Calculated properties

rev-vdW-DF2//r2SCAN+rVV10 predicts that the reaction MoCl5 → MoCl4* + Cl* at a full inhibitor layer of butylamine (bound by BuNH2 → C4H10N* + ½ H2; 5.9 per nm²), less one molecule per cell, on clean Mo(110) (lateral cell area: 1.54 nm²) (remark: not checked against measurements; other bonds change too) has a ΔE, separated reactants → adsorbed products of -4.90 eV.
r2SCAN+rVV10 predicts that the reaction Hf(NEtMe)4 → Hf(NEtMe)3* + NEtMe* (Hf(NEtMe)4 = tetrakis(ethylmethylamido)hafnium) on bare Ru(0001) (1.01 nm² cell) (remark: not checked against measurements) has a ΔE, separated reactants → adsorbed products of -3.17 eV.
r2SCAN+rVV10//rev-vdW-DF2 predicts that MoO(NH)Cl4* → MoO(HCl)NCl3* on the Mo/N-terminated β-Mo2N(001) surface (remark: this method puts whole depositions too far uphill) has a reaction energy for separately adsorbed reactants and products of 0.35 eV.
rev-vdW-DF2 on r2SCAN+rVV10 geometries predicts that the reaction Si-CH3 + NH3 → Si-NH2 + CH4 of one molecule with one Si-CH3 bond in amorphous hydrogenated silicon carbide (a-SiC:H) containing 42 at.% hydrogen (Si40C44H60 model) (lowest value found among bonds of this type) (remark: the same calculation in r2SCAN+rVV10 missed its lab check on reaction energies; the glass is a bond-switching model) has a ΔEr (free gas + empty glass → reacted glass + free gaseous byproduct, < 0 if favorable) of -0.77 eV.
r2SCAN+rVV10 gives the reaction In-O + HF → In-F + H-O of one molecule with one In-O bond in amorphous In2O3 network (for cleavage of one 2.08 Å bond selected for a low transition-state energy, where the attacked In has 5 O neighbors and the departing O has 3 In neighbors, with angles of 118° and 119° to the bond at that O) (remark: this method missed its lab check on reaction energies; a learned potential made the glass; other bonds change too; the search is unsure in glasses with a metal; the molecule falls apart with no barrier; the attacked bond doesn't fully break; the energy may include a settling of the glass) a reaction energy relative to the gas-phase molecule and the pristine glass (negative = exothermic) of -1.07 eV.
ωB97M-V//r2SCAN+rVV10 predicts that the reaction Ge-H* + Ge2H6 → Ge-GeH2(GeH3)* + H2 on 2×1-reconstructed Ge(100) with both atoms of each dimer terminated by one H apiece (lateral cell area: 1.28 nm²) (remark: not checked against measurements) has a ΔE, separated reactants → adsorbed products of -0.64 eV, a reaction energy from the separated reactants to the separated products of -0.61 eV and a ΔE_des (gaseous product) of 0.03 eV.
rev-vdW-DF2 gives fluorine loss from adsorbed SiFI2 (SiFI2* → SiI2* + F*) on the Si/Ti-terminated C54-TiSi2(131) slab with bulk axes a < b < c (remark: not checked against measurements) a reaction energy for separately adsorbed reactants and products of -0.04 eV.
optB88-vdW//r2SCAN+rVV10 gives the reaction F* + aniline → NHPh* + HF on amorphous Si3N4 surface with 4.3 F atoms and 4.3 NH groups per nm² (lateral cell area: 1.16 nm²) (remark: not checked against measurements; its edge-sharing tetrahedra may be unusually reactive; one patch of a glass that a learned potential made; the slab has a lower form) a ΔE, separated reactants → adsorbed products of 0.39 eV, a reaction energy from the separated reactants to the separated products of 0.65 eV and a ΔE_des (gaseous product) of 0.26 eV.
optB88-vdW//rev-vdW-DF2 gives the reaction SiH3Cl* → SiH3* + Cl* on W(110) (remark: not checked against measurements) a reaction energy for separately adsorbed reactants and products of -0.81 eV.
PBE0-D3(BJ) on r2SCAN+rVV10 geometries predicts that the reaction Si-O + H2O → Si-OH + H-O of one molecule with one Si-O bond in BPSG (Si28B6P4O75 model, Si:B:P = 14:3:2) (one representative site, d(Si–O) = 1.61 Å, ∠Si–O–Si = 144°, attacked Si bound to 4 O, leaving O to 2 Si) (remark: the same calculation in r2SCAN+rVV10 missed its lab check on reaction energies; the glass is a bond-switching model) has a reaction energy relative to the gas-phase molecule and the pristine glass (negative = exothermic) of 0.63 eV.
ωB97M-V//r2SCAN+rVV10 gives the etch step (*Si)3SiCl + Cl2(g) → (*Si)2SiCl2 + *SiCl (Cl2 breaking the Si-Si back bond) on Si(111), with one Cl on each top Si atom (1.15 nm² cell) (remark: not checked against measurements; a ligand bridges two atoms, which the equation doesn't show) a reaction energy from the separated reactants to the product of 0.91 eV.
optB88-vdW//rev-vdW-DF2 predicts that the transfer of one Cl atom from adsorbed Al(N(CH3)2)Cl2 to the Al-terminated γ-TiAl(110) surface to leave adsorbed Al(N(CH3)2)Cl (remark: this method puts whole depositions too far uphill) has a reaction energy for separately adsorbed reactants and products of 0.24 eV.